Simulation summary

At the r²SCAN ΔSCF on r²SCAN+rVV10 geometries level, a surface O atom (bonded to H and Si, and to Hf of the adsorbate; level with the adsorbate-free surface's top heavy atom) beside the adsorbed product of the step O-Hf(NEt2)3* + H2O → O-Hf(NEt2)2(OH)* + HNEt2 (earlier: Hf(NEt2)4 binds at O-H and loses NEt2 as HNEt2) on α-cristobalite SiO2 (101) with silanol number αOH = 4.9 nm⁻² (single silanols) (coverage 0.61 per nm²) (remark: its lab check passed, but had no case like this; the product may have lower forms) shows a core-level O 1s binding energy (from the vacuum level of the adsorbate-free surface, calibrated to one measured line) of 538.82 eV, a core-level O 1s binding-energy shift (relative to the substrate's own line) of 0.85 eV, an initial-state part of the O 1s shift (relative to the substrate's own line) of 0.78 eV and a final-state (screening) part of the O 1s shift (relative to the substrate's own line) of 0.07 eV.
At the PBEsol ΔSCF on r²SCAN+rVV10 geometries level, an O atom (bonded to H and C; donating an H bond to O) of intact adsorbed CF3COOH on clean α-Al2O3(0001) surface (coverage 0.73 per nm²) (remark: its lab check passed, but had no case like this; at best metastable, as a reacted form is lower; a bond of the surface opens) shows a core-level O 1s binding energy (from the vacuum level of the adsorbate-free surface, calibrated to one measured line) of 537.34 eV and a core-level O 1s binding-energy shift (relative to the substrate's own line) of 1.87 eV.
According to PBEsol ΔSCF on r²SCAN+rVV10 geometries, a surface O atom (bonded to 2 Hf, and to Hf of the adsorbate; 0.2 Å below the adsorbate-free surface's top heavy atom) beside intact adsorbed HfCl4 on fluorinated m-HfO2(001) with 7.6 bridging F/nm² (coverage 0.95 per nm²) (remark: its lab check passed, but had no case like this; one of several forms of this termination; the surface is metastable, as it has a lower form) has a core-level O 1s binding energy (from the vacuum level of the adsorbate-free surface, calibrated to one measured line) of 536.60 eV and a core-level O 1s binding-energy shift (relative to the substrate's own line) of 0.09 eV.